Computed values

Formula & Symmetry & Case & experimental value & Method & Remark & Result \\
\hline
trigonal Hg2 Mg2 S1 Se3 & #156 & -3% biaxial strain in (10-10), no Poisson relaxation & - & HSE06 & - & calculated energy band gap 1.0 eV \\
LaAuSn & P63mc & +2% biaxial strain in the (0001) plane & - & r2SCAN & without LO-TO splitting & highest phonon wavenumber at q = 0 (without LO–TO splitting) 144 cm⁻¹ \\
monoclinic B3 In1 N4 & #8 & - & - & HSE06 & - & m_e* 0.44 mₑ \\
tetragonal Ba2 Mn1 O2 P2 Zn2 & #139 & constrained to the Ba2MnZn2As2O2 lattice & - & PBEsol & - & lowest zone-centre optic mode frequency (negative when imaginary) 59.96 cm⁻¹ \\
orthorhombic As4 Ga4 In1 Sb1 & #44 & - & - & TASK & - & m_e* 0.05 mₑ \\
cubic boron arsenide & #216 & external pressure of 12 GPa & BAs (F-43m) at ambient pressure: smallest direct gap = 4.12 eV (298 K, ellipsometry) & HSE06 & - & calculated lowest direct band-gap energy E_dir 4.228 eV \\
Ag2O3 & Fdd2 & -1% biaxial strain in the (100) plane & - & r2SCAN & - & calculated energy band gap 0.7 eV \\
LuDyO4 & Cm & - & - & PBEsol & - & net spin moment 0.8 μB/atom \\
rhombohedral Ir1 Li1 Te2 & #166 & - & - & MACE-MPA-0 (machine-learned potential) & - & isotropic shear modulus μ (Hill approximation) 15.35 GPa; Young's modulus (Voigt–Reuss–Hill average) 41.30 GPa; elastic stiffness constant C11 101.1 GPa; elastic stiffness constant C12 42.93 GPa; elastic stiffness constant C13 24.33 GPa; elastic stiffness constant C33 49.27 GPa \\
SrGa3Si & I4mm & - & - & PBEsol+D3(BJ) & - & ΔH_f -0.4 eV/atom \\
Sc2CF2 & R-3m & +2.25% biaxial strain in the (0001) plane, other dimensions held & - & HSE06+D3 & - & lowest zone-centre optic mode frequency (negative when imaginary) 169.7 cm⁻¹ \\
ilmenite-type zinc metagermanate & #148 & - & - & G0W0+BSE & - & real part of the complex refractive index at 589 nm with excitonic effects 1.941 \\
Mg3Zn2O5 & I4/mmm & at 6 GPa & - & HSE06 & - & calculated lowest direct band-gap energy E_dir 5.156 eV \\
tetragonal Bi1 I2 O2 Y1 & #99 & +2% (001) biaxial strain & - & DD-PBE0 & - & calculated lowest direct band-gap energy E_dir 3.117 eV \\
orthorhombic Be2 Cd2 S3 Se1 & #38 & external pressure of 2.5 GPa & - & revTPSS & - & V/N 19 A^3/atom \\
hexagonal Cu1 P1 Sn1 & #189 & - & - & r2SCAN & - & electronic density of states near the Fermi level (within about 0.2 eV) 0.175 states/eV per atom \\
cubic lead bromide & #225 & - & - & HSE06 & without LO-TO splitting & highest phonon wavenumber at q = 0 (without LO–TO splitting) 112 cm⁻¹ \\
CoPdNi2 & P4/mmm & - & - & PBEsol & without LO-TO splitting & highest phonon wavenumber at q = 0 (without LO–TO splitting) 268 cm⁻¹ \\
SrAgIn & Imm2 & -2.25% biaxial strain in the (001) plane & - & r2SCAN+rVV10 & - & calculated energy band gap 0.0 eV \\
tetragonal Mo1 Ni1 Ru2 & #123 & - & - & r2SCAN+rVV10 & - & electronic density of states near the Fermi level (within about 0.2 eV) 0.597 states/eV per atom; average Fermi velocity 4.984 10⁵ m/s \\
trigonal Mo1 P4 Ta1 W2 & #156 & - & - & PBEsol & - & electronic density of states near the Fermi level (within about 0.2 eV) 0.429 states/eV per atom; isotropic shear modulus μ (Hill approximation) 142.3 GPa; Young's modulus (Voigt–Reuss–Hill average) 356.7 GPa; elastic stiffness constant C11 355.7 GPa; elastic stiffness constant C12 139.9 GPa; elastic stiffness constant C13 180.8 GPa \\
monoclinic Br2 Cl4 Cs1 In1 Zn1 & #5 & - & - & LDA & doubtful: it includes the strain energy of another functional's geometry & E_mix (ref. CsZnInCl6 and CsZnInBr6, both P312) -1.948 meV atom⁻¹ \\
hexagonal Ca1 Ge1 Zn1 & #194 & - & - & PBEsol & doubtful & ρ_ab (phonon-limited, 300 K) 49.87 micro-ohm cm; c-axis resistivity due to electron-phonon scattering at 300 K 213.3 micro-ohm cm; electron-phonon coupling strength λ 0.218; electronic mean free path ℓ at 300 K 21.49 nm \\
orthorhombic Pb3 Si3 Sn2 & #35 & - & - & HSE06 & - & θ_D^el 216.5 K \\
FePtNi2 & P4/mmm & - & - & LDA & - & V/N 12 A^3/atom \\
rhombohedral sodium gallate & #166 & - & - & r2SCAN & - & calculated lowest direct band-gap energy E_dir 4.222 eV \\
triclinic Ca2 La1 O6 Ru1 & #2 & constrained to the Ba2LaRuO6 lattice & - & HSE06 & - & net spin moment 0.3 μB/atom \\
Cu3AlS4 & I-42m & - & - & LDA & - & ΔH_f -0.6 eV/atom \\
1T-tantalum diselenide & #164 & - & - & LDA & - & electronic density of states near the Fermi level (within about 0.2 eV) 0.535 states/eV per atom; average Fermi velocity 5.110 10⁵ m/s \\
trigonal Ca1 I1 N1 Sr1 & #164 & -1.5% (0001) biaxial strain & - & r2SCAN & - & unit-cell parameter a 3.847 angstrom; lattice constant c 15.14 angstrom; density 4.595 g/cm³; avg. NN distance r_NN 2.740 angstrom; shortest center-to-vertex distance in the Sr coordination polyhedron 2.599 angstrom; longest Sr bond length in the first coordination shell 2.599 angstrom \\
monoclinic Nb1 Si4 Ti3 & #6 & - & - & PBEsol & - & V/N 15 A^3/atom \\
orthorhombic Lu1 N2 O1 Ta1 & #26 & - & - & r2SCAN & - & V/N 12 A^3/atom \\